Calculated properties

zinc telluride, interstitial O (O_i) diffusion, q=0; DFT-r2SCAN (remark: this method missed its lab check); 3D migration barrier: 0.88 eV
orthorhombic perovskite bismuth indate [Pna2_1], O vacancy (V_O) diffusion, ion charge: -2, path: the easiest; HSE06 on a learned potential's paths; migration barrier E_m: 0.49 eV